At the GGA-PBEsol level, AgNi in P4/mmm, no. 123 (uniaxial strain ∥ [001]: +2.4%, transverse dimensions constant) shows a density of states within about 0.2 eV of the Fermi energy of 1.473 states/eV per atom, a ⟨v$_F$⟩ of 2.521 10⁵ m/s, a spin polarisation in the vicinity of the Fermi level of -57.95 %, a largest single-site spin moment (m$_{max}$) of 0.303 μ_B, an E$_{strain}$ of 4.261 meV/atom and an axial stress under uniaxial loading (tensile positive) of 4.228 GPa.
At the GGA-PBEsol level, Cd$_3$Hf$_4$O$_{12}$Sn in Im$\bar{3}$, no. 204 shows a hole effective mass m$_h$* harmonically averaged over directions of 1.868 m0.
At the SevenNet-0 (machine-learned potential) level, FeNiTe$_2$ in P$\bar{3}$m1, no. 164 (-3.6% (11$\bar{2}$0) biaxial strain) shows an E$_{strain}$ of 18.35 meV/atom and an average of the two in-plane principal stresses (tension taken as positive) of -4.639 GPa.
In experiments on O2Ti (P42/mnm), the smallest direct gap is 3.2 eV (rutile). At the HSE level, rutile (O$_2$Ti) shows a calculated minimum vertical band gap of 3.144 eV.
At the DFT-LDA level, MnO$_6$SnTi$_2$ in R3, no. 146 (+2% (0001) biaxial strain) shows a largest single-site spin moment (m$_{max}$) of 4.715 μ_B.
At the PW91 level, a 2D sheet of GeSSeSn (remark: doubtful) shows a VBM depth below vacuum of 4.8 eV.
At the HSE06@PBE level, SnPtS4 in P3m1 (-2.4% uniaxial strain along [11-20], other dimensions held) (remark: doubtful: the k-points may have missed a band edge, or a crossing of bands) shows a calculated minimum vertical band gap of 2.157 eV.
According to r²SCAN+D3(BJ)-ATM, BaZnOS in Cmcm has a formation energy from the elements of -2.1 eV/atom.
According to GGA-PBEsol, As$_3$Mn$_4$Na$_4$P in Pmm2, no. 25 (treated as non-magnetic) has a cell volume per atom of 17 Å^3/atom.
According to RPBE+D3, Al$_2$As$_2$InP in Imm2, no. 44 (-2.4% (010) biaxial strain) has a calculated band gap of 1.3 eV.
According to PET-OMat-S (machine-learned potential), Pt$_2$S$_2$SeTe in Cm, no. 8 (remark: doubtful: it relaxed to a cell whose proportions differ from the given one's by over 8%) has a cell volume per atom of 22 Å^3/atom.
At the GGA-PBEsol level, Ca2BiNbO6 in Pmm2 shows a formation energy from the elements of -2.4 eV/atom.